First-principles data

Within rev-vdW-DF2//r²SCAN+rVV10, the ligand transfer F* + SiHCl(CH3)2 → Cl* + SiHF(CH3)2, which hands Cl to a top Zn atom (originally bonded to 4 F and 1 O) on fluorinated wurtzite ZnO(10-10), with 11.9 F per nm² (1.34 nm² cell) (remark: r2SCAN+rVV10 missed its lab check on barriers; a lower path may exist; a more strongly bound state lies off this path; the surface is metastable, as it has a lower form) is found to have an overall activation barrier including product desorption (maximum energy increase from any state to a subsequent one) of 0.52 eV.

Within r²SCAN+rVV10, the ligand transfer F* + HBr → Br* + HF, which hands Br to a top Ca atom (originally bonded to 7 F) on CaF2 surface with (111) orientation (1.52 nm² slab cell) (remark: this method missed its lab check on barriers; a barrierless path may exist; a higher saddle may lie on the way; a more strongly bound state lies off this path; the saddle covers only a later part of the step) is found to have an overall activation barrier including product desorption (maximum energy increase from any state to a subsequent one) of 0.42 eV.

The etch step *MoI + *I → MoI2(g) (the Mo is an adatom, and takes I from the terrace) on Mo(110) with 0.9 I/nm² on the terrace (1.12 nm² slab cell) was studied in r²SCAN+rVV10 (remark: not checked against measurements; a higher saddle may lie on the way; the open-shell product is less sure), where its overall activation barrier including product desorption (maximum energy increase from any state to a subsequent one) equals 6.81 eV.

The etch step *NiCl + *Cl → NiCl2(g) (the Ni is an adatom, and takes Cl from the terrace) on Ni(111) with 1.2 Cl/nm² on the terrace (0.83 nm² slab cell) was studied in RPBE//r²SCAN+rVV10 (remark: not checked against measurements; a higher saddle may lie on the way; the open-shell product is less sure), where its overall activation barrier including product desorption (maximum energy increase from any state to a subsequent one) equals 1.85 eV.

The ligand transfer F* + Sn(acac)2 → acac* + SnF(acac), which hands acac to a top Hf atom (originally bonded to 5 F and 1 O) on amorphous HfO2 surface with an F coverage of 6.7 nm⁻² (1.19 nm² slab cell) was studied in rev-vdW-DF2//r²SCAN+rVV10 (remark: r2SCAN+rVV10 missed its lab check on barriers; a higher saddle may lie on the way; a lower path may exist; a more strongly bound state lies off this path; one patch of a glass that a learned potential made; the saddle may be that of another motion; the surface is metastable, as it has a lower form), where its overall activation barrier including product desorption (maximum energy increase from any state to a subsequent one) equals 0.82 eV.

The etch step *ReF4 + *F → ReF5(g) (the Re is an adatom, and takes F from the terrace) on Re(0001) with 3.8 F/nm² on the terrace (1.05 nm² slab cell) was studied in RPBE//r²SCAN+rVV10 (remark: not checked against measurements; the open-shell product is less sure), where its overall activation barrier including product desorption (maximum energy increase from any state to a subsequent one) equals 2.32 eV.

Within RPBE//r²SCAN+rVV10, the etch step (*O)2Si(OH)2 + H2O(g) + H2O(g) → (*O)Si(OH)3 + *OH + H2O(g) (H2O breaking the Si-O back bond, with a second H2O as the proton's relay; once the site has reacted with 1 H2O) on amorphous SiO2 with 1.4 free OH per nm² (at the Si that starts bonded to O at 1.61, O at 1.62, O at 1.63 and O at 1.63 Å, whose 1.63 Å bond breaks, 1.45 nm² cell) (remark: r2SCAN+rVV10 missed its lab check on barriers; a better way to the gas may need less; one patch of a glass that a learned potential made; one site of one small amorphous model; the barrier may be largely the molecule's release from another site; the surface is metastable, as it has a lower form) is found to have an overall Ea (max. rise from any state to a later one, incl. desorption) of 0.70 eV.

Within r²SCAN+rVV10 on rescaled rev-vdW-DF2 geometries, inward hopping of F at the Ru (0001) facet (the most weakly bound atom of an adsorbed layer of 5.2 F atoms/nm² (3 per cell), with the others left on the surface, from its most stable site on the surface to that 2.15 to 4.3 Å deep) (remark: not checked against measurements; the saddle leads to a state with a displaced host atom; the saddle leads to a state with another adatom moved) is found to have an overall activation barrier Ea (not ZPE-corrected) of 7.92 eV.

The reaction O-H* + Y(MeCp)3 → O-Y(MeCp)2* + MeCpH (first ligand exchange) on hydroxylated bixbyite Y2O3(111) with 3.1×10¹⁴ cm⁻² bridging OH groups (in-plane supercell area 1.94 nm²) was studied in rev-vdW-DF2//r²SCAN+rVV10 (remark: r2SCAN+rVV10 missed its lab check on barriers; a higher saddle may lie on the way; the path ends above the lowest product, and the step's own rise may be far lower), where its effective energy barrier including the desorption step (largest climb from any state to any later state) equals 1.19 eV.

Cl diffusion toward the bulk at the Si-terminated IrSi(011) surface (b < a < c convention, Cl at 1.3 atoms/nm², from its ground-state adsorption site into its ground-state site within 2.15 Å) was studied in BEEF-vdW on rescaled rev-vdW-DF2 geometries (remark: not checked against measurements; a whole plane shifted sideways, so it may depend on the slab's size; the saddle leads to a state with a displaced host atom), where its overall activation barrier Ea (not ZPE-corrected) equals 7.16 eV.

Within RPBE on rescaled rev-vdW-DF2 geometries, H diffusing outward at the Ti(0001) surface (areal density 1.9 H atoms/nm², from the strongest binding site no more than 2.15 Å below the surface to the strongest one on it) (remark: the same calculation in rev-vdW-DF2 missed its lab check; magnetic, but relaxed without spin) is found to have an overall activation barrier Ea (not ZPE-corrected) of 0.36 eV.

The reaction O-H* + In(acac)3 → O-In(acac)2* + Hacac (first ligand exchange) on OH-terminated β-Ga2O3(010) with 5.8 terminal OH/nm² plus 5.8 bridging OH/nm² (in-plane supercell area 1.37 nm²) was studied in ωB97M-V//r²SCAN+rVV10 (remark: r2SCAN+rVV10 missed its lab check on barriers; the saddle may be that of another motion), where its effective energy barrier including the desorption step (largest climb from any state to any later state) equals 1.55 eV.